| compound | space group | functional | mean Bader atomic volume of strontium [Å3] | mean Bader atomic volume of iron [Å3] | mean Bader atomic volume of phosphorus [Å3] | mean Bader atomic volume of oxygen [Å3] |
|---|---|---|---|---|---|---|
| Sr2Fe(PO4)3 | C2/c, No. 15 | r2SCAN+U | 16.5 | 7.5 | 2.9 | 15.2 |